First-principles data

DFT (r2SCAN) run on Zn2MgRb2Se4 [C2/m, no. 12], (010)-oriented surface, 6.0 Å thin film finished: electron affinity = 2.60 eV
DFT (r2SCAN) run on Tl2SeI4 [I4/mmm, no. 139], neutral thallium monovacancy (V_Tl), supercell of 28 atoms finished: mean outward shift of the defect site's first shell of neighbours = 0.018 Å, largest shift of a host atom = 0.079 Å